Calculated properties

C (Fd3̄m, cubic), Be_C-V_C pair, net charge -2, S = 1 spin state, roughly trigonal (C_3v) | HSE06 hybrid DFT | total beryllium spin population -0.02 electrons | total carbon spin population 2.02 electrons
β-Ga₂O₃ (C2/m, monoclinic), Be_Ga-Sn_Ga pair, charge state +1, total spin 1/2, on two Ga sites coordinated by 4 and 6 O atoms at average distances of 1.84 and 2.00 Å respectively, approximate point group Cs | HSE06 hybrid DFT | total beryllium spin population -0.01 electrons | total gallium spin population -0.01 electrons | total oxygen spin population 1.02 electrons | total tin spin population 0.00 electrons
4H-SiC, Be_C defect, 4H polytype, quasi-cubic carbon site, -1 charge state, spin-1/2, approximately Cs symmetry | DD-PBE0 on HSE06 geometries | total beryllium spin population 0.31 electrons | total carbon spin population 0.32 electrons | total silicon spin population 0.38 electrons